Simulation summary

When Mo3NbW2Ag2 intermetallic in Pmm2 (pressure: 3 GPa) is calculated with HSE06 (remark: doubtful: it relaxed to a cell whose proportions differ from the given one's by over 8%), the density of states N(E) averaged over approximately E_F ± 0.2 eV is 0.636 states/eV per atom.